Q: What does r²SCAN+D3(BJ) give for AsBi₃S₂Te₄ (R3m)?
A: The density is 7.113 g/cm³, the mean distance to the nearest neighbour is 2.925 Å, the lattice constant a is 4.165 Å, the lattice constant c is 59.51 Å and the mean distance from the As site to its 3 nearest neighbours is 2.636 Å.

Task: estimate the DFT-r2SCAN result for CoY₃ (Cmcm).
Answer: density 5.136 g/cm³, mean distance to the nearest neighbour 2.752 Å, lattice constant a 3.661 Å, lattice constant b 12.17 Å, lattice constant c 9.454 Å and mean distance from the Co site to its 6 nearest neighbours 2.770 Å